Calculated properties

the aqueous cleavage of the Si-N bond of SiCl(OH)2-NHSiH3 (a cluster model of nitride with leftover Cl) by OH⁻ with N(CH3)4⁺ (3 further explicit waters, etchant at 1 mol/L, its parts already together, associative path) was studied in B3LYP-D4/C-PCM (remark: this method missed its lab check; ωB97M-V's Si-N barriers are far below those from measured etch rates), where its ΔG at 25 °C from the lower to the upper of the two points defining the ωB97M-V barrier equals 61.2 kJ/mol. Within rev-vdW-DF2, the band of the C-H stretch of CH3 bonded to N (the higher in wavenumber of 2 such; 2 modes per cell) at the reacting site after the step SiMe2(NMe2)2 → SiMe2(NMe2)* + NMe2* on clean α-Al2O3(0001) surface (cell area 1.4 nm²) (remark: not checked against measurements; other bonds also changed, which the equation doesn't show; the product may have lower forms) is found to have an IR intensity per cell with the field normal to the surface of 6.9 km/mol. Within HSE06, an In_Hf-Al_Hf pair in monoclinic HfO2 [P21/c] (charge -1, spin 1/2, about C1 symmetry, nucleus: Al with 6 O at 1.84 to 2.18 Å, part of the defect, 1.87 Å from the atom with the most spin) (remark: this charge is never the stable one; the isotropic part lacks core polarization) is found to have an aluminum-27 A-tensor principal value closest to zero of -13.1 MHz, a principal ²⁷Al hyperfine coupling of second-largest magnitude of -15.6 MHz and an aluminum-27 A-tensor principal value with the largest magnitude of -16.2 MHz. An ordered monolayer of the phosphonic acid C11H23O3P (R-PO(OH)2 → RPO3H* + ½ H2, R = undec-10-enyl) on bare Rh(111) substrate (Γ = 3.22 molecules nm⁻², 1/cell) was studied in optB88-vdW on rev-vdW-DF2 geometries (remark: not checked against measurements; noisy by about 0.05 eV), where its Φ_bare equals 5.47 eV. Within harmonic transition-state theory on r²SCAN+rVV10//rev-vdW-DF2, the reaction Ni(acac)2* → Ni(acac)* + acac* on Ni/Si-terminated NiSi(111) precovered with 5.2 Cl per nm² (1.54 nm² cell, acac: acetylacetonate) (remark: the same calculation in rev-vdW-DF2 missed its lab check on clean surfaces' barriers; the layer rearranges into a higher form than its reference, and a lower one may exist; the search may have missed a lower arrangement of the layer; a lower path may have been missed; the saddle is mainly another motion than the bond's breaking; may be too fast, as any rise to the separated fragments isn't counted; DFT didn't follow the whole path) is found to have a log10 of the rate constant of the forward reaction in s⁻¹ at 200 °C of 9.2, a log10 of the rate constant of the forward reaction in s⁻¹ at 300 °C of 9.9 and a log10 of the rate constant of the forward reaction in s⁻¹ at 400 °C of 10.5. Ar migration by the interstitial mechanism in Co [Fm-3m] (ferromagnetic, under 1 bar of Ar, as if the solution stayed dilute and no compound formed) was studied in r²SCAN + harmonic transition-state theory on rescaled RPBE geometries and vibrations (remark: not checked against measurements; the small cell strains the interstitial, raising its energy; the small cell strains the saddle, raising its energy; this functional tends to overestimate metals' moments), where its log10 permeability in atoms/(m·s) at 100 °C equals -147.9, its log10 permeability in atoms/(m·s) at 400 °C equals -74.9 and its log10 permeability in atoms/(m·s) at 800 °C equals -41.0. Ca on Ga's site next to interstitial Be in wurtzite GaN [P63mc] (charge +1, C1 but nearly Cs symmetry, local vibrational mode: the 6th highest of 9 found about its light atoms, in a phonon gap) was studied in r2SCAN (remark: further local modes may be missing), where its normalized kinetic energy distribution (KED) weight in the mode for a neighboring N atom 1.68 Å away from the defect's Be equals 0.23, its normalized kinetic energy distribution (KED) weight in the mode for a neighboring N atom 1.67 Å away from the defect's Be equals 0.20, its proportion of the vibrational mode's kinetic energy localised on the beryllium of the defect equals 0.14, its normalized kinetic energy distribution (KED) weight in the mode for a neighboring N atom 1.59 Å away from the defect's Be equals 0.08, its squared amplitude of the normalized mass-weighted eigenvector on a Ga atom 2.20 Å from the defect Be equals 0.06 and its squared amplitude of the normalized mass-weighted eigenvector on a nearby N atom (larger value of 2 such atoms) equals 0.05. 4H-SiC (P63mc) with S on 2.78% of the Si sites (1.3×10²¹ cm⁻³) (periodic array of neutral dopants, site beside 4 C (hexagonal), at the undoped r2SCAN lattice, site symmetry m, no spin-orbit coupling) was studied in HSE06 on r²SCAN geometries (remark: not checked against measurements), where its calculated E_g (undoped host) equals 3.137 eV. Al1 Co1 [Pm-3m] (tensile loading in the [110] direction, uniaxial stress state) was studied in r2SCAN (remark: not checked against measurements; run without spin, though a magnetic state lies lower at the highest stress; in r2SCAN an instability sets in before the peak), where its engineering tensile strain at peak stress equals 25 %. Si on the C sublattice at the Si-terminated core of the 90° basal-plane Shockley partial in C1 Si1 [P63mc] (4H polytype, Burgers vector 1/3⟨1-100⟩, line along ⟨11-20⟩, glide plane (0001), core structure: glide set, with the single-period reconstruction, one defect per 12.3 Å of line) was studied in HSE06 on r²SCAN geometries (remark: the same calculation in r2SCAN missed its lab check in Si), where its defect–dislocation binding energy at E_F = E_V + 0.76 eV, positive for attraction equals 2.94 eV and its defect–dislocation binding energy at E_F = E_V + 2.61 eV, positive for attraction equals 2.38 eV. Within optB88-vdW//rev-vdW-DF2, the H adatom on Al/Sc-terminated Al3Sc(111) at an initial Br coverage of 8.6 nm⁻² (surface cell area 1.16 nm²) (remark: the same calculation in rev-vdW-DF2 missed its lab check on clean surfaces) is found to have a formation energy referenced to gas-phase H2 of -0.27 eV and a ΔE_ads relative to the clean surface (positive = weaker adsorption) of 0.16 eV. Within DD-r²SCAN, a N_O-Li_Zn pair in Ga1 In1 O4 Zn1 [P2/m] (cation-ordered structure, O site coordinated by 2 Ga + 2 Zn, average distance 2.03 Å, total magnetic moment 2 μB for q = +2 and 1 μB for q = +1, metastable configuration for q = +2) (remark: one charge is never the lowest (negative U); such values missed their lab check) is found to have a classical (Franck-Condon) emission energy for radiative electron capture at charge +2 of 0.93 eV, a vertical photoionization energy for electron emission from charge state +1 of 4.04 eV and an E_opt (vertical), hole photoionization to the valence band from charge +2 of 3.15 eV.